## aqueous equilibrium [Ce(H2O)9]⁴⁺ + SO4²⁻ ⇌ [Ce(SO4)(H2O)7]²⁺ + 2 H2O, ligand, in any protonation state: sulfate
PBE0-D3(BJ)/SMD//B3LYP-D4 with 12 explicit outer waters results
remark: the same calculation in ωB97M-V/SMD missed its lab check; the method's mean absolute error on like measurements is 3.3 log units
log10 of the association constant at 25 °C: 9.9

## wurtzite-phase Al0.67Sc0.33N (0001) layer between two grounded Ru (0001) contacts, 8 cation planes thick, ordered alloy with zigzag chains of the rarer cation, hcp Ru strained to fit the film, abrupt single-domain model, with 1/3 N removed for each outermost cation at its top interface, polarized toward the top interface
TASK on r²SCAN+rVV10 geometries results
remark: not checked against measurements
E⊥ in the film (normal to the film plane, negative if opposing P): -3.6 MV/cm

## HCHO* → HCO* + H* on Ru(0001) with 3.1 Me-amd per nm², 1.59 nm² cell, Me-amd: N,N'-dimethylacetamidinate
optB88-vdW//rev-vdW-DF2 results
remark: the same calculation in rev-vdW-DF2 missed its lab check on clean surfaces' barriers; an adsorbed state may be short-lived
Ea,rev (from separately adsorbed products): 0.38 eV

## SiH(CH3)2-OSiH3 (a model compound for silanized oxides or low-k films) undergoing Si–O cleavage by OH⁻ in aqueous medium, 3 additional explicit H₂O, etchant at 1 mol L⁻¹, associative reaction path
ωB97M-V/SMD//B3LYP-D4 results
remark: this method missed its lab check
largest free energy barrier at 25 °C measured from the reactants or any preceding minimum: 55.8 kJ/mol
log10(k_Eyring/s⁻¹) per bond at 25 °C with 1 mol/L etchant: 3.0
log10 of the bimolecular Eyring rate constant per bond (L mol⁻¹ s⁻¹, 25 °C, dilute limit): 3.0